DFT results

Crystal	Symmetry	Case	Functional	Mean outward shift of the defect site's first shell of neighbours [Å]	Largest shift of a host atom [Å]
Hf4Ta2Al3C3	C2/c	Al(Ta)^×, 24-site supercell	DFT-r2SCAN	0.010	0.036
strontium stannate	P21/m	V(Sr)^×, 30-site supercell	DFT-r2SCAN	0.282	0.749
VHfNbC3	P3m1	v(V)^×, 24-site supercell	DFT-r2SCAN	0.072	0.122
HgZn2SSe2	P3m1	S(Se)^× (next to 1 Hg and 3 Zn), 24-site supercell	DFT-HSE06	-0.081	0.130
LuPd2Si2	I4/mmm	neutral Si vacancy, 25-atom cell	DFT-r2SCAN	-0.064	0.173
MgTi2Rh3	P4/mmm	Ti(Rh)^× (next to 4 Mg, 6 Rh and 4 Ti), 24-site supercell	DFT-r2SCAN	0.017	0.073
Mg2ScVO6	R3	v(Sc)^×, 40-site supercell	DFT-r2SCAN	0.167	0.271
Ga7PAs6	R3m	neutral P-on-As antisite (site 4 of 6), 42-atom cell	DFT-r2SCAN	-0.063	0.067